Computed values

r2SCAN+SOC gives the (100) surface plane of Sr-Mg-Ag compound SrMgAg [P4/nmm, #129] (11.3 Å thick film) a density of states within about 0.2 eV of the Fermi level of 0.591 states/eV per atom.
HSE06 gives the (110) surface of La2ScAg [P4mm] (20.1 Å film) a density of states within about 0.2 eV of the Fermi level of 1.015 states/eV per atom.
BEEF-vdW gives the La-Ir-In compound LaIr2In2 [I4/mmm, #139] a density of states within about 0.2 eV of the Fermi level of 0.773 states/eV per atom.
LDA predicts that the (101) surface plane of Y2SiSe [I4_1/amd, #141] (10.3 Å thick film) has a density of states within about 0.2 eV of the Fermi level of 0.198 states/eV per atom.